Compound & Symmetry & Case & Method & Remark & Result \\
\hline
AlBO$_{3}$ (aluminum orthoborate) & P2$_{1}$/c & gap: HSE06, wavelength: 455, thickness: 500 & r²SCAN with independent particles and HSE06's gap, at 455 nm & - & refractive index at 455 nm, if that lies below the direct gap 1.71; birefringence at 455 nm, if that lies below the direct gap 0.024 \\
Hf(TeO$_{3}$)$_{2}$ & P2$_{1}$ & - & r²SCAN+rVV10 & - & change of the mean refractive index with pressure 37.34 10⁻³ per GPa; largest stress-optic coefficient 26.44 per TPa; largest acousto-optic figure of merit for longitudinal sound 96.10 10⁻¹⁵ s³/kg; largest Brillouin figure n⁷p²/ρv 897.9 10⁻⁹ m² s/kg \\
(110)-oriented BaYAlTiO$_{6}$ surface & Cm & - & r²SCAN & - & surface energy 1.28 J/m2 \\
Be2GeSiN4 & I-4 & - & r²SCAN & - & density 4.15 g/cm³; cohesive energy 5.49 eV/atom \\
SnGeTe2 & R3m & - & HSE06 with spin-orbit coupling where it matters, over all directions & - & mean electron mass 0.18 m_e \\
HfZrOs$_{2}$Sb$_{2}$ & P$\bar{4}$m2 & - & r²SCAN & - & energy of formation -0.45 eV/atom \\
BaPb3Fe2Nb2O12 & P42nm & - & r²SCAN, at 0 K, by one route & - & spontaneous polarisation 83.6 μC/cm² \\
LiNiGaAl & F$\bar{4}$3m & - & r²SCAN & - & net moment 0.00 μB/atom \\
(011)-oriented TlAgZn$_{2}$As$_{2}$S$_{6}$ surface & I222 & - & r²SCAN & - & ionization energy 5.61 eV \\
Sc$_{2}$Si$_{2}$O$_{7}$ (scandium disilicate) & P$\bar{1}$ & - & r²SCAN+rVV10 & - & net moment 0.00 μB/atom \\
TaWN2 & P-6m2 & - & PBEsol & - & bulk modulus 384 GPa \\
CrSi2-type WAl2 & P6222 & (11-20) surface & r²SCAN & perhaps lowered by a distortion & surface energy 1.84 J/m2 \\
Mg$_{13}$Se$_{7}$S$_{6}$ & R$\bar{3}$ & temperature: 300, mass of: S, mass: 79.0 & Boltzmann equation in PET-MAD, on a structure that the potential relaxed and DFT didn't, with S's mass set to 79 & - & mean lattice thermal conductivity at 300 K by the Boltzmann equation in a learned potential, with one element's mass changed 3.73 W/(m K); lattice thermal conductivity in its best direction at 300 K by the Boltzmann equation in a learned potential, with one element's mass changed 4.19 W/(m K); lattice thermal conductivity in its worst direction at 300 K by the Boltzmann equation in a learned potential, with one element's mass changed 3.51 W/(m K); ratio of the best direction's lattice thermal conductivity to the worst's at 300 K by the Boltzmann equation in a learned potential, with one element's mass changed 1.19; mean lattice thermal conductivity with one isotope of each element at 300 K by the Boltzmann equation in a learned potential, with one element's mass changed 3.78 W/(m K); mean width of the phonons, as a share of their frequency, at 300 K by the Boltzmann equation in a learned potential, with one element's mass changed 3.28 % \\
(110)-oriented SiSF$_{8}$ surface & P$\bar{4}$ & - & r²SCAN+rVV10 & - & surface energy 0.07 J/m2 \\
Tl$_{2}$InGaTe$_{4}$ & P4$_{2}$/mcm & - & derived from AMSET without the carriers' screening of phonons (r²SCAN's bands fitted to HSE06's, with spin-orbit coupling), and from the phonons' Boltzmann equation (r²SCAN+rVV10) & - & peak figure of merit with electrons at 600 K for the lattice scaled from 300 K 1.44 \\
MgIn & Fd$\bar{3}$m & - & r²SCAN, for the best-conducting or the mean polarisation & - & energy of the lowest plasmon for the best-conducting or the mean polarisation 11.35 eV \\